{"formula": "potassium tetrachloridoferrate(III) (KFeCl₄)", "sg": "P2₁/c", "case": "(001) slab, film 4.9 angstroms in thickness", "xc": "LDA", "net moment [μB/atom]": 0.8}
{"formula": "Fr₄ZnP₂", "sg": "R3̄m", "case": "neutral francium vacancy (6-fold site), 28-atom supercell", "xc": "TM", "calculated widest gap near the Fermi level [eV]": 0.372, "calculated gap between filled and empty levels [eV]": 0.000}
{"formula": "Fr3CsH4O4", "sg": "P1", "xc": "r²SCAN", "elastic Debye temperature [K]": 159.3}
{"formula": "Cs₂InBr₃Cl₂", "sg": "Cm", "xc": "r²SCAN", "density [g/cm³]": 3.610, "mean distance to the nearest neighbour [Å]": 2.829, "lattice constant a [Å]": 10.15, "lattice constant b [Å]": 11.16, "lattice constant c [Å]": 7.552, "β of the conventional cell [°]": 132.0}
{"formula": "In3Ga5Se4S4", "sg": "Pm", "xc": "PET-OMat-S+D3(BJ) (machine-learned potential)", "volume [Å³/atom]": 25}
{"formula": "Fr₃As", "sg": "P6₃/mmc", "case": "neutral native arsenic interstitial, 24-atom supercell", "xc": "r²SCAN", "density of states within about 0.4 eV of the Fermi level [states/eV per atom]": 1.132}
{"formula": "Ca₂RhIn₃ (101̄0) surface", "sg": "P6₃/mmc", "case": "film 10.2 angstroms in thickness", "xc": "HSE06", "calculated band gap [eV]": 0.0}
{"formula": "TiPt₂Al", "sg": "P4/mmm", "case": "neutral aluminum antisite on the titanium site, in-plane strain: -1% biaxial, plane: (001), cell size: 48 atoms, μi = μi(pure element)", "xc": "MS-B86bl", "remark": "doubtful: it includes the strain energy of another functional's geometry", "defect formation energy [eV]": 0.5}
{"formula": "Ru₃Co₅Si₈", "sg": "R3", "case": "platinum substitutional on cobalt (next to 7 Si), substitution level 1/10", "xc": "BLYP", "remark": "doubtful: it includes the strain energy of another functional's geometry", "substitution energy [eV]": 0.2}
{"formula": "Cr₄AgZnTe₂Se₆", "sg": "R3m", "xc": "r2SCAN+rVV10", "net moment [μB/atom]": 0.8}
{"formula": "TiSn₃S₇Se", "sg": "R3m", "case": "neutral native sulfur interstitial, 24-atom supercell", "xc": "MS2", "remark": "doubtful: the cell, or its vacuum, may be too small for this result", "calculated widest gap near the Fermi level [eV]": 0.516, "calculated gap between filled and empty levels [eV]": 0.516}
{"formula": "Ti₃Fe₂Pd (110) surface", "sg": "P4/mmm", "case": "film 10.1 angstroms in thickness", "xc": "PBEsol", "density of states within about 0.2 eV of the Fermi level [states/eV per atom]": 0.789}
{"formula": "orthorhombic lanthanum gallium oxide", "case": "arsenic substitutional on gallium, substitution level 1/8", "xc": "PBE0", "calculated widest gap near the Fermi level [eV]": 4.756, "calculated gap between filled and empty levels [eV]": 4.756, "experiment": "undoped LaGaO3 (orthorhombic perovskite, Pnma): band gap 4.4 eV"}
{"formula": "MgLa2Y", "sg": "I-4m2", "case": "(100) surface, 4.9 Å film", "xc": "HSE06", "calculated band gap [eV]": 0.0}
{"formula": "RbHg₂InTe₄", "sg": "I222", "xc": "DD-RSH-CAM", "calculated widest gap near the Fermi level [eV]": 2.211, "calculated gap between filled and empty levels [eV]": 2.211}
{"formula": "RbNa₂AuO₂ (001) surface", "sg": "Pnnm", "case": "film 10.1 angstroms in thickness", "xc": "r2SCAN+SOC", "remark": "doubtful: it includes the strain energy of another functional's geometry", "surface energy [J/m2]": 0.6}